Simulation summary

1. Ti₆Bi₂As (P6̄2m, #189): DFT (r2SCAN) plasma frequency 1.78 eV, rms Fermi velocity 1.72 ×10⁵ m/s, resistivity times mean free path 28.3 ×10⁻¹⁶ Ω m², lowest plasma frequency 1.50 eV, highest plasma frequency 2.24 eV, resistivity times mean free path along best axis 17.5 ×10⁻¹⁶ Ω m²
2. Sc₂MgPd₃ (P3̄m1, #164): DFT (r2SCAN) plasma frequency 5.12 eV, rms Fermi velocity 5.78 ×10⁵ m/s, resistivity times mean free path 11.5 ×10⁻¹⁶ Ω m²
3. Sc₄PtGa₃ (P4/mmm, #123): DFT (r2SCAN) plasma frequency 3.43 eV, rms Fermi velocity 4.96 ×10⁵ m/s, resistivity times mean free path 21.8 ×10⁻¹⁶ Ω m², lowest plasma frequency 2.42 eV, highest plasma frequency 3.84 eV, resistivity times mean free path along best axis 17.9 ×10⁻¹⁶ Ω m²
4. BaCu₃Si₂ (C2/m, #12): DFT (r2SCAN) plasma frequency 3.61 eV, rms Fermi velocity 5.31 ×10⁵ m/s, resistivity times mean free path 21.3 ×10⁻¹⁶ Ω m², lowest plasma frequency 2.89 eV, highest plasma frequency 4.47 eV, resistivity times mean free path along best axis 15.0 ×10⁻¹⁶ Ω m²
5. WPd₇ (I4/mmm, #139): DFT (r2SCAN) plasma frequency 3.84 eV, rms Fermi velocity 3.36 ×10⁵ m/s, resistivity times mean free path 13.1 ×10⁻¹⁶ Ω m², lowest plasma frequency 3.80 eV, highest plasma frequency 3.86 eV, resistivity times mean free path along best axis 13.0 ×10⁻¹⁶ Ω m²
6. V3PdAg (I4mm): DFT (r2SCAN) plasma frequency 2.98 eV, rms Fermi velocity 2.48 ×10⁵ m/s, resistivity times mean free path 14.8 ×10⁻¹⁶ Ω m², lowest plasma frequency 2.10 eV, highest plasma frequency 3.33 eV, resistivity times mean free path along best axis 12.0 ×10⁻¹⁶ Ω m²
7. Y₂IrPt₃Ga₄ (P4̄m2, #115): DFT (r2SCAN) plasma frequency 4.49 eV, rms Fermi velocity 4.95 ×10⁵ m/s, resistivity times mean free path 13.8 ×10⁻¹⁶ Ω m², lowest plasma frequency 3.80 eV, highest plasma frequency 4.79 eV, resistivity times mean free path along best axis 12.3 ×10⁻¹⁶ Ω m²
8. Sr2LaMg2In2 (R-3m): DFT (r2SCAN) plasma frequency 2.37 eV, rms Fermi velocity 4.40 ×10⁵ m/s, resistivity times mean free path 40.9 ×10⁻¹⁶ Ω m², lowest plasma frequency 2.35 eV, highest plasma frequency 2.38 eV, resistivity times mean free path along best axis 40.8 ×10⁻¹⁶ Ω m²
9. La2YO3 (P-3m1): DFT (r2SCAN) plasma frequency 4.63 eV, rms Fermi velocity 5.22 ×10⁵ m/s, resistivity times mean free path 13.0 ×10⁻¹⁶ Ω m², lowest plasma frequency 4.51 eV, highest plasma frequency 4.85 eV, resistivity times mean free path along best axis 11.7 ×10⁻¹⁶ Ω m²
10. BaPtBiSb (Cmcm, #63): r2SCAN+rVV10 plasma frequency 3.83 eV, rms Fermi velocity 7.39 ×10⁵ m/s, resistivity times mean free path 25.6 ×10⁻¹⁶ Ω m², lowest plasma frequency 2.47 eV, highest plasma frequency 4.67 eV, resistivity times mean free path along best axis 18.3 ×10⁻¹⁶ Ω m²
11. SrSnN (P4/nmm, #129): DFT (r2SCAN) plasma frequency 5.06 eV, rms Fermi velocity 10.5 ×10⁵ m/s, resistivity times mean free path 22.5 ×10⁻¹⁶ Ω m², lowest plasma frequency 1.41 eV, highest plasma frequency 6.11 eV, resistivity times mean free path along best axis 15.7 ×10⁻¹⁶ Ω m²
12. ordered Ba₀.₅Sr₀.₅Ni (Amm2, #38): DFT (r2SCAN) plasma frequency 2.35 eV, rms Fermi velocity 3.33 ×10⁵ m/s, resistivity times mean free path 31.5 ×10⁻¹⁶ Ω m², lowest plasma frequency 2.11 eV, highest plasma frequency 2.76 eV, resistivity times mean free path along best axis 21.5 ×10⁻¹⁶ Ω m²
13. BaAu₂Ga (Pmmn, #59): DFT (r2SCAN) plasma frequency 4.23 eV, rms Fermi velocity 6.62 ×10⁵ m/s, resistivity times mean free path 20.2 ×10⁻¹⁶ Ω m², lowest plasma frequency 1.34 eV, highest plasma frequency 5.29 eV, resistivity times mean free path along best axis 13.4 ×10⁻¹⁶ Ω m²
14. PdAu₃In₂ (C2/m, #12): DFT (r2SCAN) plasma frequency 5.70 eV, rms Fermi velocity 9.01 ×10⁵ m/s, resistivity times mean free path 14.5 ×10⁻¹⁶ Ω m², lowest plasma frequency 4.89 eV, highest plasma frequency 6.19 eV, resistivity times mean free path along best axis 12.7 ×10⁻¹⁶ Ω m²
15. Yb₂TcH₆ (Fm3̄m, #225): DFT (r2SCAN) plasma frequency 0.25 eV, rms Fermi velocity 0.11 ×10⁵ m/s, resistivity times mean free path 102 ×10⁻¹⁶ Ω m²
16. Ni2Rh2AsP (P4mm): DFT (r2SCAN) plasma frequency 3.34 eV, rms Fermi velocity 6.46 ×10⁵ m/s, resistivity times mean free path 29.7 ×10⁻¹⁶ Ω m², lowest plasma frequency 2.94 eV, highest plasma frequency 3.52 eV, resistivity times mean free path along best axis 27.1 ×10⁻¹⁶ Ω m²
17. HfNb2Pd5Pt4 (I4/mmm): DFT (r2SCAN) plasma frequency 4.06 eV, rms Fermi velocity 4.96 ×10⁵ m/s, resistivity times mean free path 16.2 ×10⁻¹⁶ Ω m², lowest plasma frequency 3.05 eV, highest plasma frequency 4.48 eV, resistivity times mean free path along best axis 13.5 ×10⁻¹⁶ Ω m²
18. Ca4Mg3Cu (P4/mmm): DFT (r2SCAN) plasma frequency 5.11 eV, rms Fermi velocity 6.16 ×10⁵ m/s, resistivity times mean free path 12.9 ×10⁻¹⁶ Ω m², lowest plasma frequency 4.93 eV, highest plasma frequency 5.20 eV, resistivity times mean free path along best axis 12.3 ×10⁻¹⁶ Ω m²
19. RhPt₃B (Immm, #71): DFT (r2SCAN) plasma frequency 5.14 eV, rms Fermi velocity 3.95 ×10⁵ m/s, resistivity times mean free path 8.31 ×10⁻¹⁶ Ω m², lowest plasma frequency 4.94 eV, highest plasma frequency 5.42 eV, resistivity times mean free path along best axis 7.89 ×10⁻¹⁶ Ω m²
20. NaPuBe₂H₈ (P3̄, #147): DFT (r2SCAN) plasma frequency 0.28 eV, rms Fermi velocity 1.28 ×10⁵ m/s, lowest plasma frequency 0.10 eV, highest plasma frequency 0.34 eV, resistivity times mean free path along best axis 775 ×10⁻¹⁶ Ω m², spin polarisation of current 100 %
21. Hf₂AuGa₃ (Cm, #8): DFT (r2SCAN) plasma frequency 3.56 eV, rms Fermi velocity 4.64 ×10⁵ m/s, resistivity times mean free path 18.7 ×10⁻¹⁶ Ω m², lowest plasma frequency 3.19 eV, highest plasma frequency 4.01 eV, resistivity times mean free path along best axis 15.5 ×10⁻¹⁶ Ω m²
22. HfVSn₄ (I4/mcm, #140): DFT (r2SCAN) plasma frequency 3.25 eV, rms Fermi velocity 4.64 ×10⁵ m/s, resistivity times mean free path 23.3 ×10⁻¹⁶ Ω m², lowest plasma frequency 3.14 eV, highest plasma frequency 3.45 eV, resistivity times mean free path along best axis 20.5 ×10⁻¹⁶ Ω m²
23. Sr₄InBi₈ (Pmm2, #25): r2SCAN+rVV10 plasma frequency 3.70 eV, rms Fermi velocity 7.48 ×10⁵ m/s, resistivity times mean free path 30.4 ×10⁻¹⁶ Ω m², lowest plasma frequency 1.48 eV, highest plasma frequency 4.60 eV, resistivity times mean free path along best axis 22.0 ×10⁻¹⁶ Ω m²
24. La3Ga2Al4 (C2/m): DFT (r2SCAN) plasma frequency 3.41 eV, rms Fermi velocity 4.72 ×10⁵ m/s, resistivity times mean free path 20.8 ×10⁻¹⁶ Ω m², lowest plasma frequency 2.87 eV, highest plasma frequency 3.66 eV, resistivity times mean free path along best axis 18.3 ×10⁻¹⁶ Ω m²